Relaxed structures from a DFT study of Al(C2H5)3 adsorbed on Al-terminated θ-CuAl2(001) precovered with 2.2 Me-amd per nm²

They can include metastable forms and reference structures, such as a clean host or a free molecule. Learned potentials proposed many of the starting structures, and made any amorphous part.

A slab (Al81C22Cu30H51N8), relaxed in rev-vdW-DF2 with the first 60 atoms held:
192
Lattice="13.5152 0 0 0 13.5152 0 0 0 30" pbc="T T F"
Al 2.275 0.068 6
Al 5.474 0.428 6
Al 13.447 2.275 6
Al 3.131 2.635 6
Al 7.681 2.771 6
Al 10.88 3.131 6
Al 5.338 4.978 6
Al 8.537 5.338 6
Al 13.087 5.474 6
Al 2.771 5.834 6
Al 10.744 7.681 6
Al 0.428 8.041 6
Al 4.978 8.177 6
Al 8.177 8.537 6
Al 2.635 10.384 6
Al 5.834 10.744 6
Al 10.384 10.88 6
Al 0.068 11.24 6
Al 8.041 13.087 6
Al 11.24 13.447 6
Cu 0 0 7.218
Cu 9.461 1.352 7.218
Cu 5.406 2.703 7.218
Cu 1.352 4.055 7.218
Cu 10.812 5.406 7.218
Cu 6.758 6.758 7.218
Cu 2.703 8.109 7.218
Cu 12.164 9.461 7.218
Cu 8.109 10.812 7.218
Cu 4.055 12.164 7.218
Al 3.987 0.924 8.435
Al 7.186 1.284 8.435
Al 11.736 1.419 8.435
Al 1.419 1.779 8.435
Al 9.393 3.627 8.435
Al 12.591 3.987 8.435
Al 3.627 4.122 8.435
Al 6.826 4.482 8.435
Al 1.284 6.33 8.435
Al 4.482 6.69 8.435
Al 9.033 6.826 8.435
Al 12.232 7.186 8.435
Al 6.69 9.033 8.435
Al 9.889 9.393 8.435
Al 0.924 9.529 8.435
Al 4.122 9.889 8.435
Al 12.096 11.736 8.435
Al 1.779 12.096 8.435
Al 6.33 12.232 8.435
Al 9.529 12.591 8.435
Cu 0 0 9.653
Cu 9.461 1.352 9.653
Cu 5.406 2.703 9.653
Cu 1.352 4.055 9.653
Cu 10.812 5.406 9.653
Cu 6.758 6.758 9.653
Cu 2.703 8.109 9.653
Cu 12.164 9.461 9.653
Cu 8.109 10.812 9.653
Cu 4.055 12.164 9.653
Al 13.119 5.529 10.742
Al 7.962 13.114 10.746
Al 2.289 0.059 10.827
Al 5.435 0.43 10.843
Al 3.137 2.607 10.778
Al 7.668 2.81 10.754
Al 10.909 3.125 10.848
Al 5.357 4.995 10.829
Al 8.524 5.349 10.801
Al 2.812 5.827 10.788
Al 4.993 8.172 10.842
Al 2.618 10.369 10.774
Al 5.823 10.755 10.832
Al 10.399 10.909 10.769
Al 0.103 11.216 10.766
Al 11.259 13.465 10.822
Al 13.472 2.255 10.888
Al 10.737 7.706 10.885
Al 0.466 8.054 10.859
Al 8.224 8.553 10.851
Cu 9.459 1.398 12.087
Cu 5.413 2.704 12.148
Cu 1.377 4.057 12.141
Cu 10.778 5.396 12.113
Cu 6.8 6.773 12.142
Cu 4.029 12.179 12.124
Cu 0.054 13.505 12.146
Cu 2.757 8.031 12.156
Cu 12.224 9.434 12.172
Cu 8.066 10.882 12.15
Al 9.08 3.698 12.946
Al 3.693 4.288 12.936
Al 7.175 1.141 12.952
Al 1.736 1.682 13.015
Al 12.425 7.044 12.974
Al 6.604 9.09 13.015
Al 4.102 9.901 13.045
Al 1.678 11.751 13.017
Al 12.063 11.765 13
Al 9.572 12.648 12.977
Al 12.609 4.032 13.065
Al 9.084 6.928 13.112
Al 11.755 1.443 13.177
Al 9.958 9.68 13.22
Al 6.217 12.165 13.341
Al 4.251 0.803 13.404
Al 6.579 4.609 13.376
Al 1.477 6.248 13.351
Al 4.623 6.794 13.367
Al 0.942 9.148 13.452
N 9.469 7.103 15.041
H 9.041 5.055 15.146
N 9.887 9.401 15.155
N 4.538 0.527 15.317
H 1.965 4.365 15.34
N 6.214 4.813 15.29
N 1.626 6.428 15.292
N 5.032 6.835 15.294
N 5.924 12.152 15.276
H 6.63 2.768 15.448
N 0.896 8.654 15.356
H 7.414 10.694 15.389
H 8.622 1.581 15.482
H 3.817 8.531 15.481
H 13.482 10.525 15.528
H 9.86 11.472 15.457
H 3.707 2.433 15.551
H 8.925 13.376 15.572
H 0.759 0.691 15.699
C 9.847 8.191 15.725
H 12.344 12.553 15.653
C 9.533 5.826 15.756
H 12.644 4.274 15.91
H 10.573 5.497 15.918
C 5.727 5.884 15.935
C 5.132 13.011 15.936
Al 11.123 1.302 15.972
C 2.037 5.226 16.023
C 1.272 7.523 15.978
C 10.107 10.563 16.021
C 9.17 0.82 16.069
C 6.661 3.665 16.086
C 4.516 7.944 16.094
C 6.72 11.213 16.065
C 3.855 1.523 16.152
C 0.4 9.757 16.186
H 11.158 10.665 16.337
H 3.088 5.294 16.358
H 5.319 8.627 16.42
C 12.413 13.337 16.431
H 2.86 1.187 16.487
H 7.698 3.767 16.453
C 0.362 0.226 16.618
H 6.105 10.44 16.557
H 9.014 5.866 16.727
H 1.206 10.253 16.758
H 7.316 11.731 16.836
H 6.001 3.478 16.947
C 12.579 3.842 16.927
H 1.392 5.009 16.883
H 13.131 9.434 16.89
H 9.465 10.54 16.916
H 1.026 12.886 16.852
H 4.455 1.797 17.035
H 10.424 3.557 16.991
H 3.974 7.596 16.99
C 11.348 2.956 17.086
H 13.506 3.264 17.071
C 10.256 8.027 17.172
H 10.921 7.158 17.278
H 0.479 0.961 17.433
C 5.967 6.029 17.423
C 4.884 12.812 17.414
H 12.023 12.871 17.362
C 8.644 0.8 17.512
C 1.255 7.49 17.49
H 7.551 0.645 17.569
H 12.61 4.691 17.64
H 10.775 8.909 17.555
H 6.228 7.069 17.665
H 5.021 11.764 17.703
H 3.86 13.109 17.673
H 6.781 5.383 17.765
H 9.38 7.839 17.815
H 1.941 6.739 17.892
H 0.243 7.241 17.854
H 1.526 8.465 17.913
H 8.857 1.747 18.036
H 5.066 5.778 18.009
H 5.573 13.415 18.028
H 11.32 2.561 18.124
H 9.114 13.513 18.109

A slab (Al81C22Cu30H51N8), relaxed in rev-vdW-DF2 with the first 60 atoms held:
192
Lattice="13.5152 0 0 0 13.5152 0 0 0 30" pbc="T T F"
Al 2.275 0.068 6
Al 5.474 0.428 6
Al 13.447 2.275 6
Al 3.131 2.635 6
Al 7.681 2.771 6
Al 10.88 3.131 6
Al 5.338 4.978 6
Al 8.537 5.338 6
Al 13.087 5.474 6
Al 2.771 5.834 6
Al 10.744 7.681 6
Al 0.428 8.041 6
Al 4.978 8.177 6
Al 8.177 8.537 6
Al 2.635 10.384 6
Al 5.834 10.744 6
Al 10.384 10.88 6
Al 0.068 11.24 6
Al 8.041 13.087 6
Al 11.24 13.447 6
Cu 0 0 7.218
Cu 9.461 1.352 7.218
Cu 5.406 2.703 7.218
Cu 1.352 4.055 7.218
Cu 10.812 5.406 7.218
Cu 6.758 6.758 7.218
Cu 2.703 8.109 7.218
Cu 12.164 9.461 7.218
Cu 8.109 10.812 7.218
Cu 4.055 12.164 7.218
Al 3.987 0.924 8.435
Al 7.186 1.284 8.435
Al 11.736 1.419 8.435
Al 1.419 1.779 8.435
Al 9.393 3.627 8.435
Al 12.591 3.987 8.435
Al 3.627 4.122 8.435
Al 6.826 4.482 8.435
Al 1.284 6.33 8.435
Al 4.482 6.69 8.435
Al 9.033 6.826 8.435
Al 12.232 7.186 8.435
Al 6.69 9.033 8.435
Al 9.889 9.393 8.435
Al 0.924 9.529 8.435
Al 4.122 9.889 8.435
Al 12.096 11.736 8.435
Al 1.779 12.096 8.435
Al 6.33 12.232 8.435
Al 9.529 12.591 8.435
Cu 0 0 9.653
Cu 9.461 1.352 9.653
Cu 5.406 2.703 9.653
Cu 1.352 4.055 9.653
Cu 10.812 5.406 9.653
Cu 6.758 6.758 9.653
Cu 2.703 8.109 9.653
Cu 12.164 9.461 9.653
Cu 8.109 10.812 9.653
Cu 4.055 12.164 9.653
Al 13.133 5.534 10.737
Al 0.087 11.204 10.738
Al 2.3 0.087 10.801
Al 3.161 2.652 10.834
Al 7.68 2.824 10.792
Al 10.942 3.1 10.785
Al 5.335 5 10.779
Al 2.777 5.861 10.816
Al 10.689 7.688 10.772
Al 0.436 8.067 10.847
Al 4.955 8.177 10.839
Al 8.147 8.525 10.805
Al 2.633 10.367 10.8
Al 5.806 10.732 10.791
Al 7.967 13.089 10.763
Al 11.249 13.427 10.814
Al 5.43 0.428 10.855
Al 13.505 2.265 10.898
Al 8.509 5.363 10.857
Al 10.366 10.861 10.86
Cu 0.048 0.008 12.123
Cu 9.469 1.329 12.075
Cu 10.776 5.419 12.111
Cu 2.668 8.13 12.15
Cu 12.124 9.435 12.135
Cu 5.415 2.728 12.192
Cu 1.436 4.089 12.194
Cu 6.688 6.758 12.192
Cu 8.074 10.832 12.154
Cu 4.01 12.134 12.15
Al 7.18 1.111 12.944
Al 9.339 3.603 12.935
Al 12.363 7.075 12.925
Al 1.596 11.773 12.933
Al 1.784 1.67 13.018
Al 12.62 4.017 13.018
Al 3.813 4.515 12.991
Al 6.486 9.135 12.96
Al 9.752 9.079 13.006
Al 12.068 11.755 13.035
Al 11.76 1.418 13.147
Al 9.564 12.588 13.067
Al 6.815 4.507 13.277
Al 3.895 9.966 13.344
Al 6.226 12.094 13.333
Al 4.291 0.747 13.446
Al 1.416 6.319 13.377
Al 8.879 6.554 13.421
Al 0.773 9.208 13.428
Al 4.513 7.15 13.51
H 5.837 2.796 15.208
N 7.113 4.442 15.22
N 8.78 6.077 15.322
N 1.487 6.584 15.328
N 0.443 8.679 15.3
N 3.581 9.854 15.265
H 7.609 10.711 15.284
H 2.963 11.852 15.297
N 6.087 12.147 15.286
N 4.611 0.452 15.364
N 4.529 7.726 15.4
H 12.989 10.537 15.411
H 0.652 0.323 15.491
H 2.912 5.069 15.529
H 10.476 7.295 15.456
H 3.377 2.133 15.591
H 5.741 6.062 15.62
H 8.431 1.44 15.716
H 13.101 3.864 15.654
H 10.517 3.935 15.812
H 9.008 13.292 15.761
Al 11.048 1.43 15.888
C 6.31 3.459 15.944
C 7.977 5.191 15.925
C 0.832 7.572 15.955
C 3.982 8.804 15.985
C 13.073 9.614 16.004
C 2.956 10.976 15.96
C 6.943 11.202 16.01
C 5.356 13.029 15.978
C 2.112 5.528 16.131
C 9.781 6.778 16.136
H 12.05 9.211 16.122
C 9.172 0.778 16.203
C 3.817 1.344 16.219
H 1.906 10.767 16.22
C 5.303 6.835 16.256
H 12.068 12.626 16.26
H 1.404 4.733 16.41
C 0.331 0.33 16.548
C 11.154 3.341 16.497
H 5.503 3.936 16.532
H 6.355 10.406 16.503
H 6.916 2.831 16.618
C 12.536 3.978 16.6
C 12.34 0.102 16.672
H 2.978 0.814 16.701
H 12.511 5.062 16.818
H 10.368 6.081 16.755
H 6.131 7.365 16.762
H 9.326 7.553 16.781
H 7.582 11.698 16.757
H 3.496 11.249 16.878
H 0.628 1.309 16.961
H 4.421 1.827 17.003
H 2.578 5.925 17.046
H 4.699 6.323 17.025
H 13.453 9.9 16.999
H 0.933 13.077 17.074
H 13.142 3.496 17.387
C 8.012 5.021 17.425
C 0.443 7.432 17.41
H 10.656 3.387 17.487
H 12.867 7.546 17.506
C 3.855 8.841 17.493
C 5.341 12.995 17.488
H 12.058 0.06 17.746
C 8.936 0.717 17.723
H 8.544 4.094 17.694
H 6.992 4.94 17.825
H 0.712 6.458 17.823
H 2.963 9.398 17.8
H 5.881 0.349 17.896
H 8.513 5.853 17.925
H 3.792 7.834 17.918
H 5.804 12.092 17.893
H 4.312 13.059 17.866
H 7.915 0.405 18.006
H 0.898 8.217 18.033
H 4.728 9.336 17.953
H 9.626 0.007 18.209
H 9.109 1.695 18.206

A slab (Al81C22Cu30H51N8), relaxed in rev-vdW-DF2 with the first 60 atoms held:
192
Lattice="13.5152 0 0 0 13.5152 0 0 0 30" pbc="T T F"
Al 2.275 0.068 6
Al 5.474 0.428 6
Al 13.447 2.275 6
Al 3.131 2.635 6
Al 7.681 2.771 6
Al 10.88 3.131 6
Al 5.338 4.978 6
Al 8.537 5.338 6
Al 13.087 5.474 6
Al 2.771 5.834 6
Al 10.744 7.681 6
Al 0.428 8.041 6
Al 4.978 8.177 6
Al 8.177 8.537 6
Al 2.635 10.384 6
Al 5.834 10.744 6
Al 10.384 10.88 6
Al 0.068 11.24 6
Al 8.041 13.087 6
Al 11.24 13.447 6
Cu 0 0 7.218
Cu 9.461 1.352 7.218
Cu 5.406 2.703 7.218
Cu 1.352 4.055 7.218
Cu 10.812 5.406 7.218
Cu 6.758 6.758 7.218
Cu 2.703 8.109 7.218
Cu 12.164 9.461 7.218
Cu 8.109 10.812 7.218
Cu 4.055 12.164 7.218
Al 3.987 0.924 8.435
Al 7.186 1.284 8.435
Al 11.736 1.419 8.435
Al 1.419 1.779 8.435
Al 9.393 3.627 8.435
Al 12.591 3.987 8.435
Al 3.627 4.122 8.435
Al 6.826 4.482 8.435
Al 1.284 6.33 8.435
Al 4.482 6.69 8.435
Al 9.033 6.826 8.435
Al 12.232 7.186 8.435
Al 6.69 9.033 8.435
Al 9.889 9.393 8.435
Al 0.924 9.529 8.435
Al 4.122 9.889 8.435
Al 12.096 11.736 8.435
Al 1.779 12.096 8.435
Al 6.33 12.232 8.435
Al 9.529 12.591 8.435
Cu 0 0 9.653
Cu 9.461 1.352 9.653
Cu 5.406 2.703 9.653
Cu 1.352 4.055 9.653
Cu 10.812 5.406 9.653
Cu 6.758 6.758 9.653
Cu 2.703 8.109 9.653
Cu 12.164 9.461 9.653
Cu 8.109 10.812 9.653
Cu 4.055 12.164 9.653
Al 11.246 13.39 10.749
Al 2.3 0.066 10.768
Al 3.147 2.636 10.791
Al 7.658 2.796 10.79
Al 10.905 3.113 10.815
Al 8.508 5.333 10.836
Al 13.077 5.479 10.791
Al 10.712 7.67 10.762
Al 0.408 8.041 10.842
Al 4.966 8.193 10.787
Al 8.196 8.509 10.771
Al 2.572 10.403 10.775
Al 5.832 10.742 10.816
Al 10.397 10.859 10.828
Al 7.988 13.087 10.809
Al 5.459 0.446 10.851
Al 13.457 2.244 10.892
Al 5.328 4.971 10.892
Al 2.805 5.81 10.877
Al 0.036 11.228 10.875
Cu 9.48 1.308 12.08
Cu 1.334 3.984 12.13
Cu 10.742 5.39 12.136
Cu 6.745 6.739 12.118
Cu 12.14 9.437 12.111
Cu 8.125 10.819 12.134
Cu 4.108 12.162 12.11
Cu 5.361 2.724 12.238
Cu 2.626 8.1 12.159
Cu 0.012 13.472 12.169
Al 9.233 3.595 12.948
Al 7.193 1.161 12.992
Al 1.838 1.597 12.961
Al 1.096 6.297 13.008
Al 6.6 9.059 12.951
Al 9.796 9.092 12.976
Al 1.811 11.973 13.024
Al 9.794 12.511 12.964
Al 11.733 1.362 13.103
Al 12.54 3.941 13.115
Al 12.135 7.16 13.091
Al 4.078 9.889 13.057
Al 3.55 4.219 13.199
Al 4.533 6.859 13.192
Al 6.756 4.539 13.312
Al 0.834 9.477 13.297
Al 6.349 12.12 13.294
Al 8.856 6.59 13.439
Al 12.292 11.556 13.442
Al 4.359 0.671 13.514
H 1.817 3.134 15.147
N 3.148 4.755 15.087
N 4.468 6.677 15.142
H 5.861 2.83 15.234
N 0.531 9.369 15.217
H 7.853 10.69 15.173
N 6.233 12.009 15.235
H 9.748 0.835 15.348
N 6.921 4.626 15.263
H 2.296 8.26 15.283
N 12.349 10.983 15.334
N 4.695 0.252 15.414
N 8.476 6.377 15.362
H 6.132 7.914 15.391
H 1.072 0.808 15.583
H 9.138 2.452 15.597
H 9.931 7.862 15.612
H 3.54 1.95 15.725
H 10.652 5.033 15.663
H 10.921 12.484 15.651
Al 11.699 2.663 15.766
C 2.119 3.976 15.784
C 3.671 5.795 15.755
C 13.094 10.019 15.899
C 7.17 11.118 15.922
C 9.893 1.733 15.974
C 6.27 3.528 15.979
H 1.211 4.569 15.968
C 7.677 5.48 15.965
H 13.007 5.849 15.959
C 5.235 7.619 15.956
C 1.461 8.513 15.953
C 5.456 12.812 15.973
H 13.206 13.324 15.97
C 9.211 7.306 16.23
H 4.667 8.546 16.168
C 11.323 11.608 16.177
C 3.962 1.135 16.322
H 0.993 7.565 16.27
C 0.367 0.562 16.395
C 11.315 4.544 16.396
H 6.659 10.276 16.425
H 10.471 10.927 16.367
H 6.977 2.963 16.61
H 5.426 3.871 16.602
H 2.476 3.57 16.744
H 8.539 8.053 16.695
H 7.784 11.655 16.666
H 3.118 0.629 16.817
C 12.42 5.507 16.83
H 1.88 9.02 16.84
C 13.135 1.805 16.885
H 5.57 7.175 16.906
H 9.773 6.786 17.02
H 4.612 1.58 17.094
H 11.724 11.952 17.144
H 0.951 0.058 17.191
H 0.343 2.575 17.209
C 3.324 5.973 17.217
H 10.671 4.317 17.273
H 12.031 6.421 17.321
C 12.844 9.663 17.346
C 9.594 1.391 17.442
H 2.248 5.82 17.375
H 13.118 5.037 17.544
C 7.661 5.41 17.475
H 11.765 9.601 17.543
C 5.454 12.663 17.476
H 8.561 1.014 17.586
H 3.582 6.971 17.583
H 13.291 8.702 17.616
H 10.274 0.612 17.825
H 12.57 1.551 17.807
H 8.541 4.847 17.832
H 3.845 5.228 17.841
H 5.75 11.655 17.782
H 6.765 4.909 17.854
H 7.713 6.409 17.921
H 4.462 12.871 17.894
H 6.163 13.373 17.937
H 13.251 10.437 18.018
H 9.71 2.263 18.108

A slab (Al81C22Cu30H51N8), relaxed in rev-vdW-DF2 with the first 60 atoms held:
192
Lattice="13.5152 0 0 0 13.5152 0 0 0 30" pbc="T T F"
Al 2.275 0.068 6
Al 5.474 0.428 6
Al 13.447 2.275 6
Al 3.131 2.635 6
Al 7.681 2.771 6
Al 10.88 3.131 6
Al 5.338 4.978 6
Al 8.537 5.338 6
Al 13.087 5.474 6
Al 2.771 5.834 6
Al 10.744 7.681 6
Al 0.428 8.041 6
Al 4.978 8.177 6
Al 8.177 8.537 6
Al 2.635 10.384 6
Al 5.834 10.744 6
Al 10.384 10.88 6
Al 0.068 11.24 6
Al 8.041 13.087 6
Al 11.24 13.447 6
Cu 0 0 7.218
Cu 9.461 1.352 7.218
Cu 5.406 2.703 7.218
Cu 1.352 4.055 7.218
Cu 10.812 5.406 7.218
Cu 6.758 6.758 7.218
Cu 2.703 8.109 7.218
Cu 12.164 9.461 7.218
Cu 8.109 10.812 7.218
Cu 4.055 12.164 7.218
Al 3.987 0.924 8.435
Al 7.186 1.284 8.435
Al 11.736 1.419 8.435
Al 1.419 1.779 8.435
Al 9.393 3.627 8.435
Al 12.591 3.987 8.435
Al 3.627 4.122 8.435
Al 6.826 4.482 8.435
Al 1.284 6.33 8.435
Al 4.482 6.69 8.435
Al 9.033 6.826 8.435
Al 12.232 7.186 8.435
Al 6.69 9.033 8.435
Al 9.889 9.393 8.435
Al 0.924 9.529 8.435
Al 4.122 9.889 8.435
Al 12.096 11.736 8.435
Al 1.779 12.096 8.435
Al 6.33 12.232 8.435
Al 9.529 12.591 8.435
Cu 0 0 9.653
Cu 9.461 1.352 9.653
Cu 5.406 2.703 9.653
Cu 1.352 4.055 9.653
Cu 10.812 5.406 9.653
Cu 6.758 6.758 9.653
Cu 2.703 8.109 9.653
Cu 12.164 9.461 9.653
Cu 8.109 10.812 9.653
Cu 4.055 12.164 9.653
Al 0.143 11.236 10.749
Al 2.315 0.062 10.834
Al 5.417 0.43 10.85
Al 3.132 2.635 10.803
Al 10.899 3.108 10.818
Al 5.276 4.981 10.787
Al 8.508 5.281 10.761
Al 13.116 5.527 10.764
Al 10.737 7.699 10.782
Al 5.007 8.236 10.765
Al 8.19 8.541 10.803
Al 10.389 10.855 10.827
Al 7.963 13.088 10.775
Al 11.232 13.411 10.775
Al 13.456 2.28 10.85
Al 7.621 2.744 10.858
Al 2.757 5.856 10.889
Al 0.46 8.057 10.868
Al 2.694 10.393 10.86
Al 5.856 10.732 10.875
Cu 0.06 0.02 12.139
Cu 9.421 1.36 12.12
Cu 1.353 4.075 12.132
Cu 10.812 5.374 12.078
Cu 6.793 6.771 12.07
Cu 12.176 9.456 12.142
Cu 8.144 10.771 12.131
Cu 5.286 2.664 12.249
Cu 2.724 8.173 12.182
Cu 4.106 12.11 12.167
Al 9.119 6.891 12.913
Al 7.096 1.009 13.003
Al 1.695 1.749 12.979
Al 9.235 3.678 13.019
Al 4.537 6.691 12.975
Al 12.371 7.107 12.985
Al 1.013 9.851 12.998
Al 12.073 11.781 12.976
Al 9.576 12.595 13.001
Al 11.724 1.448 13.071
Al 12.581 3.995 13.068
Al 6.727 4.509 13.098
Al 4.368 9.809 13.234
Al 3.532 4.203 13.324
Al 1.378 6.287 13.329
Al 9.958 9.449 13.283
Al 7.091 8.878 13.393
Al 6.325 11.965 13.36
Al 1.932 12.357 13.404
Al 4.164 0.713 13.49
H 6.018 7.208 15.239
H 2.804 8.744 15.23
N 9.822 9.423 15.233
N 4.391 10.088 15.195
N 6.313 11.408 15.233
N 3.264 4.454 15.26
N 1.685 6.176 15.25
N 7.671 8.495 15.258
H 11.806 10.079 15.292
H 8.388 11.671 15.281
H 13.506 12.248 15.318
N 2.023 12.75 15.32
N 4.097 0.32 15.428
H 4.862 3.128 15.389
H 11.598 5.481 15.445
H 0.481 7.888 15.373
H 6.021 1.121 15.637
H 9.573 1.571 15.697
Al 11.88 2.831 15.686
H 9.171 4.695 15.683
H 11.117 13.061 15.729
C 2.454 5.298 15.908
C 8.792 8.877 15.896
C 3.383 9.344 15.945
C 5.346 10.737 15.877
H 0.676 1.588 15.974
H 0.861 3.329 16.038
C 0.866 7.101 16.041
C 6.765 7.576 15.961
C 11.012 9.802 16
C 7.527 11.792 15.958
C 0.813 12.348 16.044
C 3.036 13.269 16.028
C 4.15 3.622 16.063
C 11.308 4.718 16.19
C 5.226 0.709 16.276
H 7.522 12.846 16.281
C 10.463 1.543 16.353
C 0.221 2.502 16.395
H 7.297 6.695 16.357
C 9.827 4.897 16.548
H 13.503 6.602 16.488
H 2.677 10.01 16.472
H 0.924 11.368 16.545
H 3.583 2.839 16.593
H 11.394 8.969 16.616
C 10.85 0.091 16.651
H 3.828 8.648 16.681
H 10.827 10.672 16.653
H 4.741 4.203 16.794
H 1.442 7.592 16.842
H 6.21 8.055 16.784
H 7.716 11.153 16.831
H 0.499 13.096 16.785
H 5.649 13.362 16.804
H 9.592 5.92 16.888
H 4.968 1.468 17.029
H 11.931 4.932 17.086
H 10.031 13.037 17.133
H 11.72 0.028 17.326
H 10.141 2.03 17.297
H 9.51 4.21 17.349
C 2.423 5.295 17.419
C 8.928 8.674 17.387
C 5.335 10.687 17.391
C 2.937 13.256 17.537
H 9.655 7.877 17.612
H 2.732 4.331 17.834
H 1.415 5.511 17.79
H 3.101 6.069 17.821
H 5.788 9.758 17.772
H 4.307 10.718 17.771
H 5.887 11.524 17.829
H 2.338 0.603 17.875
C 0.225 2.457 17.932
H 7.98 8.407 17.86
H 9.308 9.591 17.86
H 2.43 12.352 17.898
H 3.914 13.319 18.023
H 13.183 1.585 18.317
H 1.238 2.41 18.378
H 13.257 3.349 18.367

A slab (Al81C22Cu30H51N8), relaxed in rev-vdW-DF2 with the first 60 atoms held:
192
Lattice="13.5152 0 0 0 13.5152 0 0 0 30" pbc="T T F"
Al 2.275 0.068 6
Al 5.474 0.428 6
Al 13.447 2.275 6
Al 3.131 2.635 6
Al 7.681 2.771 6
Al 10.88 3.131 6
Al 5.338 4.978 6
Al 8.537 5.338 6
Al 13.087 5.474 6
Al 2.771 5.834 6
Al 10.744 7.681 6
Al 0.428 8.041 6
Al 4.978 8.177 6
Al 8.177 8.537 6
Al 2.635 10.384 6
Al 5.834 10.744 6
Al 10.384 10.88 6
Al 0.068 11.24 6
Al 8.041 13.087 6
Al 11.24 13.447 6
Cu 0 0 7.218
Cu 9.461 1.352 7.218
Cu 5.406 2.703 7.218
Cu 1.352 4.055 7.218
Cu 10.812 5.406 7.218
Cu 6.758 6.758 7.218
Cu 2.703 8.109 7.218
Cu 12.164 9.461 7.218
Cu 8.109 10.812 7.218
Cu 4.055 12.164 7.218
Al 3.987 0.924 8.435
Al 7.186 1.284 8.435
Al 11.736 1.419 8.435
Al 1.419 1.779 8.435
Al 9.393 3.627 8.435
Al 12.591 3.987 8.435
Al 3.627 4.122 8.435
Al 6.826 4.482 8.435
Al 1.284 6.33 8.435
Al 4.482 6.69 8.435
Al 9.033 6.826 8.435
Al 12.232 7.186 8.435
Al 6.69 9.033 8.435
Al 9.889 9.393 8.435
Al 0.924 9.529 8.435
Al 4.122 9.889 8.435
Al 12.096 11.736 8.435
Al 1.779 12.096 8.435
Al 6.33 12.232 8.435
Al 9.529 12.591 8.435
Cu 0 0 9.653
Cu 9.461 1.352 9.653
Cu 5.406 2.703 9.653
Cu 1.352 4.055 9.653
Cu 10.812 5.406 9.653
Cu 6.758 6.758 9.653
Cu 2.703 8.109 9.653
Cu 12.164 9.461 9.653
Cu 8.109 10.812 9.653
Cu 4.055 12.164 9.653
Al 2.256 0.056 10.826
Al 5.507 0.407 10.786
Al 13.4 2.274 10.78
Al 3.105 2.635 10.833
Al 7.688 2.803 10.803
Al 10.882 3.115 10.8
Al 5.292 4.993 10.781
Al 8.549 5.351 10.848
Al 13.083 5.458 10.834
Al 10.729 7.672 10.835
Al 0.431 7.989 10.766
Al 5.001 8.175 10.793
Al 8.187 8.541 10.84
Al 2.62 10.382 10.821
Al 5.841 10.707 10.781
Al 10.41 10.916 10.803
Al 0.068 11.243 10.822
Al 2.755 5.817 10.862
Al 8.077 13.063 10.88
Al 11.237 13.43 10.863
Cu 9.465 1.307 12.138
Cu 1.323 4.061 12.124
Cu 6.799 6.765 12.106
Cu 2.733 8.068 12.132
Cu 12.197 9.442 12.098
Cu 13.476 13.494 12.139
Cu 5.339 2.734 12.15
Cu 10.803 5.422 12.165
Cu 8.127 10.818 12.178
Cu 3.995 12.109 12.155
Al 1.003 9.585 12.947
Al 3.873 0.924 12.974
Al 7.132 1.236 13.038
Al 9.32 3.605 13.049
Al 12.503 3.742 13.022
Al 4.515 6.561 13.019
Al 12.491 7.108 13.025
Al 9.916 9.306 12.986
Al 4.425 9.766 13
Al 1.378 1.774 13.05
Al 6.817 4.475 13.08
Al 6.3 12.261 13.051
Al 9.716 12.524 13.211
Al 3.526 4.06 13.335
Al 9.013 6.784 13.289
Al 1.755 12.18 13.3
Al 11.631 1.212 13.375
Al 1.506 6.209 13.385
Al 6.967 8.866 13.427
Al 12.402 11.602 13.368
N 8.8 6.748 15.23
H 8.232 11.248 15.192
N 9.616 12.804 15.169
N 11.414 0.789 15.28
N 3.169 4.013 15.266
H 10.493 5.522 15.26
N 1.914 5.991 15.29
N 7.233 8.492 15.35
H 11.213 10.116 15.289
N 12.925 11.322 15.265
N 1.575 12.221 15.255
H 3.571 12.841 15.325
H 4.455 2.371 15.376
H 1.248 7.969 15.432
H 13.269 1.728 15.517
H 6.015 10.171 15.634
C 10.45 0.067 15.87
H 6.64 2.193 15.878
C 2.481 4.954 15.927
C 7.96 7.52 15.93
C 0.524 11.704 15.91
C 8.643 11.987 15.895
C 3.808 2.955 16.046
C 9.712 5.862 15.957
C 11.977 10.476 15.996
C 2.771 12.566 16.027
C 12.42 1.413 16.143
C 1.42 7.109 16.1
H 8.365 2 16.177
C 6.401 9.326 16.224
H 9.203 4.96 16.341
H 7.796 12.586 16.277
H 12.464 9.585 16.43
H 3.074 2.252 16.481
C 7.428 2.368 16.629
H 0.455 6.886 16.593
H 5.518 8.783 16.609
H 3.14 11.72 16.633
H 12.044 2.322 16.651
H 7.535 3.462 16.723
H 9.097 11.427 16.732
H 2.603 13.431 16.694
H 10.213 6.373 16.796
H 11.447 11.014 16.802
H 12.808 0.711 16.902
H 4.442 3.353 16.857
H 2.152 7.423 16.863
H 6.967 9.734 17.079
C 10.317 0.132 17.377
C 2.364 4.853 17.43
C 7.833 7.304 17.422
C 0.635 11.474 17.4
H 1.154 10.52 17.602
H 10.609 1.131 17.735
H 2.268 3.806 17.745
H 8.138 6.293 17.709
H 9.287 13.417 17.683
H 6.833 0.649 17.837
H 1.495 5.403 17.806
H 6.798 7.457 17.75
H 3.263 5.26 17.924
H 13.168 11.422 17.881
H 1.216 12.267 17.885
H 10.974 12.924 17.889
C 7.122 1.707 17.985
H 8.463 8.018 17.981
H 10.027 3.609 18.101
H 6.226 2.177 18.436
Al 8.637 1.798 19.25
C 9.864 3.353 19.165
H 11.808 2.37 19.469
H 8.405 12.109 19.507
H 9.324 4.231 19.573
H 11.843 4.11 19.794
C 11.217 3.206 19.881
C 8.111 12.618 20.441
H 7.027 12.797 20.372
C 8.89 0.414 20.644
H 9.972 0.202 20.742
H 11.089 3 20.955
H 8.271 11.899 21.26
H 8.614 0.861 21.619
